Calculated properties

crystal; symmetry; system; method; work function φ [eV]
TiPdGe (11-20) surface; No. 187; 4.3 Å thick film; DFT-LDA; 4.86
BaRh2Sn (10-10) surface; No. 194; 11.8 Å thick film; GGA-PBEsol; 3.23